DFT results

MgO, P dopant on a Mg site, net charge +1 e
functional: r2SCAN meta-GGA
P off-centering distance d<sub>off</sub>: 0.33 Å